monoclinic strontium copper yttrium selenide (SrCuYSe3) (P2_1/m) by DFT-r2SCAN -> mean Y-site bond distance (CN = 6) 2.861 Å
monoclinic scandium yttrium aluminum nitride (ScY2AlN4) (P2/m) by DFT-PBEsol -> mean Y-site bond distance (CN = 6) 2.362 Å
monoclinic barium yttrium tantalum oxide (Ba2YTaO6) (C2/m) by DFT-HSE06 -> mean Y-site bond distance (CN = 6) 2.238 Å
Na2YSbTe4 (P2/m) by DFT-r2SCAN -> mean Y-site bond distance (CN = 6) 3.096 Å
monoclinic scandium indium yttrium nitride (Sc2In3YN6) (C2/m) by DFT-r2SCAN -> mean Y-site bond distance (CN = 6) 2.362 Å
monoclinic yttrium hafnium oxide (Y2Hf2O7) (C2/m) by DFT-HSE06 -> mean Y-site bond distance (CN = 6) 2.282 Å
monoclinic yttrium niobium oxide (YNbO4) (P2_1/c) by DFT-r2SCAN -> mean Y-site bond distance (CN = 6) 2.264 Å
monoclinic lithium yttrium rhodium oxide (Li2YRhO4) (P2/m) by DFT-PBEsol -> mean Y-site bond distance (CN = 6) 2.229 Å